An I_Te center in Nb5Te (C2/m) (site fraction 1/4) was studied in DFT-r2SCAN, where its density of states within about 0.4 eV of the Fermi level equals 0.717 states/eV per atom.
Within DFT-HSE06, Al substituting for Si (3-fold site) in Sc3Cu4Si4 (C2/m) (1 in 12) is found to have a density of states within about 0.4 eV of the Fermi level of 0.224 states/eV per atom.
Within DFT-PBEsol, a neutral V_W center in NiIr9W2 (P4/mmm) (supercell size: 48 atoms) is found to have a density of states within about 0.4 eV of the Fermi level of 0.870 states/eV per atom.
Within vdW-DF3-opt1, a neutral Ta_i center in W3TaS4Se4 (Imm2) (supercell size: 24 atoms) is found to have a density of states within about 0.4 eV of the Fermi level of 0.287 states/eV per atom.
Zn substituting for Co in Co2AlSi2 (P-3m1) (1 in 12) was studied in r2SCAN+rVV10, where its density of states within about 0.4 eV of the Fermi level equals 0.226 states/eV per atom.
Within PBEsol+SOC, a neutral In vacancy in Ce2InGe2 (P4/mbm) (30-atom cell) is found to have a density of states within about 0.4 eV of the Fermi level of 3.140 states/eV per atom, a net spin moment of the cell of 7.866 μB, a largest spin moment on one atom of 0.580 μB and a largest orbital moment on one atom, in size of 0.554 μB.
NbRhSe2Te2 (Pm) was studied in rev-vdW-DF2, where its density of states within about 0.4 eV of the Fermi level equals 0.302 states/eV per atom.
V substituting for Mo (next to 6 Mo and 2 Nb) in NbW3Mo8 (Cmmm) (12.5% V) was studied in DFT-r2SCAN, where its density of states within about 0.4 eV of the Fermi level equals 0.505 states/eV per atom.
AlTi8S9 (R3m) (two solute atoms far from each other) was studied in GFN1-xTB (tight binding), where its density of states within about 0.4 eV of the Fermi level equals 2.328 states/eV per atom.
A F_N center (next to 6 Ta) in VTa2N3 (P-6m2) (site fraction 1/12) was studied in optPBE-vdW, where its density of states within about 0.4 eV of the Fermi level equals 0.320 states/eV per atom.
A Te_S center in dihafnium sulfide (P6_3/mmc) (site fraction 1/8) was studied in DFT-PBEsol, where its density of states within about 0.4 eV of the Fermi level equals 0.469 states/eV per atom.
A neutral V_P center (next to 5 Re) in Re3P4 (P-1) (supercell size: 35 atoms) was studied in r2SCAN+SOC, where its density of states within about 0.4 eV of the Fermi level equals 0.412 states/eV per atom.
Within HSE12, Al7Ni (Fm-3m) (remark: doubtful) is found to have a density of states within about 0.4 eV of the Fermi level of 0.360 states/eV per atom.
Within r2SCAN+SOC, a neutral Cu vacancy in NbPdCu4 (F-43m) (24-atom cell) is found to have a density of states within about 0.4 eV of the Fermi level of 0.492 states/eV per atom.
Within DFT-r2SCAN, a Fe_Ni center in CuNi2IrSc4 (R-3m) (12.5% Fe-doped) is found to have a density of states within about 0.4 eV of the Fermi level of 0.562 states/eV per atom.
Within DFT-HSE06, a neutral V_Ru center in Co2Ru4NbTa (P4/mmm) (supercell size: 32 atoms) is found to have a density of states within about 0.4 eV of the Fermi level of 0.752 states/eV per atom.
Within DFT-PBEsol, a neutral Ag-on-Au antisite (next to 6 Ag, 4 Au and 2 Ge) in Au6Ag5Ge (Immm) (36-atom cell) is found to have a density of states within about 0.4 eV of the Fermi level of 0.308 states/eV per atom.
Within DFT-HSE06, a neutral V_Si center (site 6 of 6) in Sn2Si6C5Ge3 (Pm) (supercell size: 32 atoms) is found to have a density of states within about 0.4 eV of the Fermi level of 0.104 states/eV per atom.
WMo2Pt (Amm2) was studied in DFT-r2SCAN, where its density of states within about 0.4 eV of the Fermi level equals 0.784 states/eV per atom.
Within rVV10, HfTe (P4/nmm) is found to have a density of states within about 0.4 eV of the Fermi level of 0.726 states/eV per atom.
Hf substituting for Ta in TaMnPt2 (P4/mmm) (1 in 8) was studied in TM (remark: doubtful: the average over energy may be far from the value at the Fermi level itself, and can even change the other way), where its density of states within about 0.4 eV of the Fermi level equals 0.432 states/eV per atom and its spin polarisation near the Fermi level equals -58.03 %.
Within mBEEF, CaAg2 (Imma) is found to have a density of states within about 0.4 eV of the Fermi level of 0.392 states/eV per atom.
A Sb_Ta center in RuTaBa2O6 (Fm-3m) (site fraction 1/4) was studied in DFT (LDA), where its density of states within about 0.4 eV of the Fermi level equals 0.453 states/eV per atom, its spin polarisation near the Fermi level equals -19.78 %, its net spin moment of the cell equals 2.608 μB and its largest spin moment on one atom equals 0.517 μB.
A Ga_Al center in Al2Zr2Si2C5 (R-3m) (12.5% Ga-doped) was studied in DFT (LDA) (remark: doubtful: differences from other cells or methods may come from unequal k-meshes, smearings or other settings), where its density of states within about 0.4 eV of the Fermi level equals 0.133 states/eV per atom.
Within DFT (LDA), Ni7Fe (P-6m2) is found to have a density of states within about 0.4 eV of the Fermi level of 1.503 states/eV per atom, a spin polarisation near the Fermi level of -53.33 % and a largest spin moment on one atom of 2.186 μB.
A neutral V_Sb center (site 2 of 2) in BiSr8Sb5 (I-4) (supercell size: 28 atoms) was studied in vdW-DF3-opt1, where its density of states within about 0.4 eV of the Fermi level equals 0.471 states/eV per atom.
Y substituting for Ba in Ba2Ti6O13 (C2/m) (1 in 4) was studied in mBEEF, where its density of states within about 0.4 eV of the Fermi level equals 0.327 states/eV per atom.
Within DFT-r2SCAN, a Re_W center in AlWO4 (Cmmm) (site fraction 1/4) (remark: doubtful: the cells may differ in a second way, such as a distortion that only some of them made, so their differences needn't come from the stated change) is found to have a density of states within about 0.4 eV of the Fermi level of 0.039 states/eV per atom, a spin polarisation near the Fermi level of 38.14 % and a largest spin moment on one atom of 0.474 μB.
Within optB88-vdW, an Al_Nb center in 2H-niobium diselenide (site fraction 1/8) (remark: doubtful: the cells may differ in a second way, such as a distortion that only some of them made, so their differences needn't come from the stated change) is found to have a density of states within about 0.4 eV of the Fermi level of 0.665 states/eV per atom.
Within DFT-PBEsol, Ni substituting for Au in LaAu2ZnGa (I-4m2) (1 in 10) is found to have a density of states within about 0.4 eV of the Fermi level of 0.612 states/eV per atom.
A neutral V_Ti center (site 1 of 2) in WTi3Si8 (C222) (supercell size: 24 atoms) was studied in DFT (LDA), where its density of states within about 0.4 eV of the Fermi level equals 0.334 states/eV per atom.
A neutral Ca_Pd center (5-fold site) in AgPd3Ca2Sb4 (P-4m2) (supercell size: 30 atoms) was studied in DFT-PBEsol, where its density of states within about 0.4 eV of the Fermi level equals 0.410 states/eV per atom.